According to r2SCAN meta-GGA, Hf2SnSb3 in P-4m2 has a 300 K lattice-scattering resistivity in the basal plane of 27.32 μΩ·cm, a phonon-induced electrical resistivity in the c direction at 300 K of 111.1 μΩ·cm, a dimensionless electron–phonon coupling λ_el-ph of 0.445 and a mean free path of electrons at 300 K of 7.271 nm.

At the DFT (PBEsol) level, nickel monoaluminide in P3m1 shows a 300 K lattice-scattering resistivity in the basal plane of 15.43 μΩ·cm, a phonon-induced electrical resistivity in the c direction at 300 K of 17.61 μΩ·cm, a dimensionless electron–phonon coupling λ_el-ph of 0.247 and a mean free path of electrons at 300 K of 8.653 nm. As measured, NiAl (Pm-3m) has a resistivity of 9.3 μΩ cm (300 K).

At the r2SCAN meta-GGA level, Ti2GeN in R-3m shows a 300 K lattice-scattering resistivity in the basal plane of 25.43 μΩ·cm, a phonon-induced electrical resistivity in the c direction at 300 K of 47.24 μΩ·cm, a dimensionless electron–phonon coupling λ_el-ph of 0.664 and a mean free path of electrons at 300 K of 3.648 nm.

At the r2SCAN meta-GGA level, Sc3Ir2Zn in P4/mmm shows a 300 K lattice-scattering resistivity in the basal plane of 16.17 μΩ·cm, a phonon-induced electrical resistivity in the c direction at 300 K of 9.214 μΩ·cm, a dimensionless electron–phonon coupling λ_el-ph of 0.192 and a mean free path of electrons at 300 K of 22.44 nm.

According to r2SCAN meta-GGA, NiSrGe3 in I4mm has a 300 K lattice-scattering resistivity in the basal plane of 18.21 μΩ·cm, a phonon-induced electrical resistivity in the c direction at 300 K of 27.83 μΩ·cm, a dimensionless electron–phonon coupling λ_el-ph of 0.416 and a mean free path of electrons at 300 K of 8.232 nm.

At the r2SCAN meta-GGA level, Zr2Hf2CN3 in P-3m1 shows a 300 K lattice-scattering resistivity in the basal plane of 36.20 μΩ·cm, a phonon-induced electrical resistivity in the c direction at 300 K of 15.02 μΩ·cm, a dimensionless electron–phonon coupling λ_el-ph of 0.482 and a mean free path of electrons at 300 K of 6.574 nm.

According to r2SCAN meta-GGA, CuLaGe in P-6m2 has a 300 K lattice-scattering resistivity in the basal plane of 59.26 μΩ·cm, a phonon-induced electrical resistivity in the c direction at 300 K of 145.8 μΩ·cm, a dimensionless electron–phonon coupling λ_el-ph of 0.385 and a mean free path of electrons at 300 K of 6.549 nm.

At the DFT (PBEsol) level, Nb3Ti2 in R-3m (in the unit cell of Ti2W3) shows a 300 K lattice-scattering resistivity in the basal plane of 44.70 μΩ·cm, a phonon-induced electrical resistivity in the c direction at 300 K of 53.36 μΩ·cm, a dimensionless electron–phonon coupling λ_el-ph of 1.255 and a mean free path of electrons at 300 K of 1.532 nm.

According to DFT (PBEsol), CuW5 in P4/mmm has a 300 K lattice-scattering resistivity in the basal plane of 31.45 μΩ·cm, a phonon-induced electrical resistivity in the c direction at 300 K of 24.73 μΩ·cm, a dimensionless electron–phonon coupling λ_el-ph of 0.599 and a mean free path of electrons at 300 K of 5.623 nm.

According to r2SCAN meta-GGA, Zr2SnN in R3m (on the lattice of Ti2SnN) has a 300 K lattice-scattering resistivity in the basal plane of 7.259 μΩ·cm, a phonon-induced electrical resistivity in the c direction at 300 K of 31.04 μΩ·cm, a dimensionless electron–phonon coupling λ_el-ph of 0.299 and a mean free path of electrons at 300 K of 13.71 nm.

At the r2SCAN meta-GGA level, BaAuSi3 in I4mm shows a 300 K lattice-scattering resistivity in the basal plane of 13.86 μΩ·cm, a phonon-induced electrical resistivity in the c direction at 300 K of 73.55 μΩ·cm, a dimensionless electron–phonon coupling λ_el-ph of 0.412 and a mean free path of electrons at 300 K of 10.39 nm.

At the r2SCAN meta-GGA level, V2TiTa3N6 in P-6 shows a 300 K lattice-scattering resistivity in the basal plane of 26.80 μΩ·cm, a phonon-induced electrical resistivity in the c direction at 300 K of 23.89 μΩ·cm, a dimensionless electron–phonon coupling λ_el-ph of 0.294 and a mean free path of electrons at 300 K of 11.00 nm.

At the DFT (PBEsol) level, AgPdSc in I4mm (in the unit cell of ScAuAg) shows a 300 K lattice-scattering resistivity in the basal plane of 17.34 μΩ·cm, a phonon-induced electrical resistivity in the c direction at 300 K of 15.28 μΩ·cm, a dimensionless electron–phonon coupling λ_el-ph of 0.262 and a mean free path of electrons at 300 K of 8.197 nm.

At the r2SCAN meta-GGA level, Ag3Pt5 in R-3m (in the unit cell of Pt5Pd3) shows a 300 K lattice-scattering resistivity in the basal plane of 6.117 μΩ·cm, a phonon-induced electrical resistivity in the c direction at 300 K of 7.930 μΩ·cm, a dimensionless electron–phonon coupling λ_el-ph of 0.229 and a mean free path of electrons at 300 K of 13.60 nm.

According to r2SCAN meta-GGA, AlMgCa in P-62m has a 300 K lattice-scattering resistivity in the basal plane of 37.64 μΩ·cm, a phonon-induced electrical resistivity in the c direction at 300 K of 17.74 μΩ·cm, a dimensionless electron–phonon coupling λ_el-ph of 0.370 and a mean free path of electrons at 300 K of 6.928 nm.

At the DFT (PBEsol) level, Ni3Ga2Al in P4/mmm shows a 300 K lattice-scattering resistivity in the basal plane of 8.889 μΩ·cm, a phonon-induced electrical resistivity in the c direction at 300 K of 10.16 μΩ·cm, a dimensionless electron–phonon coupling λ_el-ph of 0.391 and a mean free path of electrons at 300 K of 10.76 nm.

According to r2SCAN meta-GGA, PtMg2Ba in R3m has a 300 K lattice-scattering resistivity in the basal plane of 28.53 μΩ·cm, a phonon-induced electrical resistivity in the c direction at 300 K of 60.85 μΩ·cm, a dimensionless electron–phonon coupling λ_el-ph of 0.511 and a mean free path of electrons at 300 K of 5.907 nm.

According to DFT (PBEsol), Pd2AsTe in P-6m2 has a 300 K lattice-scattering resistivity in the basal plane of 36.55 μΩ·cm, a phonon-induced electrical resistivity in the c direction at 300 K of 31.86 μΩ·cm, a dimensionless electron–phonon coupling λ_el-ph of 1.000 and a mean free path of electrons at 300 K of 3.518 nm.

At the r2SCAN meta-GGA level, Cu2LiAu in P4/mmm shows a 300 K lattice-scattering resistivity in the basal plane of 4.438 μΩ·cm, a phonon-induced electrical resistivity in the c direction at 300 K of 3.879 μΩ·cm, a dimensionless electron–phonon coupling λ_el-ph of 0.200 and a mean free path of electrons at 300 K of 23.95 nm.

At the r2SCAN meta-GGA level, NiZrSb in P6_3mc (in the unit cell of TiNiSb) shows a 300 K lattice-scattering resistivity in the basal plane of 114.6 μΩ·cm, a phonon-induced electrical resistivity in the c direction at 300 K of 18.19 μΩ·cm, a dimensionless electron–phonon coupling λ_el-ph of 0.266 and a mean free path of electrons at 300 K of 6.746 nm.

According to r2SCAN meta-GGA, PtAu3 in P4/mmm has a 300 K lattice-scattering resistivity in the basal plane of 4.402 μΩ·cm, a phonon-induced electrical resistivity in the c direction at 300 K of 4.043 μΩ·cm, a dimensionless electron–phonon coupling λ_el-ph of 0.252 and a mean free path of electrons at 300 K of 25.10 nm.

At the r2SCAN meta-GGA level, Ag3Ni in I4/mmm shows a 300 K lattice-scattering resistivity in the basal plane of 3.478 μΩ·cm, a phonon-induced electrical resistivity in the c direction at 300 K of 2.949 μΩ·cm, a dimensionless electron–phonon coupling λ_el-ph of 0.094 and a mean free path of electrons at 300 K of 34.03 nm.

According to r2SCAN meta-GGA, Ti4AuZnC2 in P-6m2 has a 300 K lattice-scattering resistivity in the basal plane of 40.80 μΩ·cm, a phonon-induced electrical resistivity in the c direction at 300 K of 142.5 μΩ·cm, a dimensionless electron–phonon coupling λ_el-ph of 0.928 and a mean free path of electrons at 300 K of 3.446 nm.

According to r2SCAN meta-GGA, CaZnAl6 in P4/mmm has a 300 K lattice-scattering resistivity in the basal plane of 23.93 μΩ·cm, a phonon-induced electrical resistivity in the c direction at 300 K of 37.63 μΩ·cm, a dimensionless electron–phonon coupling λ_el-ph of 0.416 and a mean free path of electrons at 300 K of 8.774 nm.

At the r2SCAN meta-GGA level, elemental tantalum in Im-3m (uniaxial ε_[111] = +2.4%, ε_⊥ = 0) shows a 300 K lattice-scattering resistivity in the basal plane of 16.47 μΩ·cm, a phonon-induced electrical resistivity in the c direction at 300 K of 16.33 μΩ·cm, a dimensionless electron–phonon coupling λ_el-ph of 1.094 and a mean free path of electrons at 300 K of 3.023 nm. Experiment gives unstrained Ta (Im-3m) a resistivity of 12.3 μΩ cm (298 K, electrical conductivity) and an electron–phonon coupling constant of 0.68 (tunnelling).

At the r2SCAN meta-GGA level, CoTiGe2Si2 in R3m shows a 300 K lattice-scattering resistivity in the basal plane of 25.83 μΩ·cm, a phonon-induced electrical resistivity in the c direction at 300 K of 21.29 μΩ·cm, a dimensionless electron–phonon coupling λ_el-ph of 0.303 and a mean free path of electrons at 300 K of 8.023 nm.

At the r2SCAN meta-GGA level, TiNbGaC in P-3m1 shows a 300 K lattice-scattering resistivity in the basal plane of 22.88 μΩ·cm, a phonon-induced electrical resistivity in the c direction at 300 K of 146.8 μΩ·cm, a dimensionless electron–phonon coupling λ_el-ph of 0.273 and a mean free path of electrons at 300 K of 8.014 nm.

According to r2SCAN meta-GGA, Mg5InZn in P4/mmm has a 300 K lattice-scattering resistivity in the basal plane of 7.213 μΩ·cm, a phonon-induced electrical resistivity in the c direction at 300 K of 6.282 μΩ·cm, a dimensionless electron–phonon coupling λ_el-ph of 0.343 and a mean free path of electrons at 300 K of 16.75 nm.

At the r2SCAN meta-GGA level, Au5In in R32 shows a 300 K lattice-scattering resistivity in the basal plane of 9.804 μΩ·cm, a phonon-induced electrical resistivity in the c direction at 300 K of 9.760 μΩ·cm, a dimensionless electron–phonon coupling λ_el-ph of 0.480 and a mean free path of electrons at 300 K of 11.35 nm.

According to r2SCAN meta-GGA, Pd3W2Nb in P4/mmm has a 300 K lattice-scattering resistivity in the basal plane of 16.54 μΩ·cm, a phonon-induced electrical resistivity in the c direction at 300 K of 16.97 μΩ·cm, a dimensionless electron–phonon coupling λ_el-ph of 0.479 and a mean free path of electrons at 300 K of 7.054 nm.

At the r2SCAN meta-GGA level, WTaO4 in P-42_1m shows a 300 K lattice-scattering resistivity in the basal plane of 39.70 μΩ·cm, a phonon-induced electrical resistivity in the c direction at 300 K of 164.3 μΩ·cm, a dimensionless electron–phonon coupling λ_el-ph of 0.393 and a mean free path of electrons at 300 K of 4.349 nm.

According to r2SCAN meta-GGA, NiYSi in P4/nmm has a 300 K lattice-scattering resistivity in the basal plane of 67.45 μΩ·cm, a phonon-induced electrical resistivity in the c direction at 300 K of 101.8 μΩ·cm, a dimensionless electron–phonon coupling λ_el-ph of 0.663 and a mean free path of electrons at 300 K of 2.578 nm.